Computed values

ordered BeSe0.25S0.75 (#215) by PBEsol -> static permittivity 7.4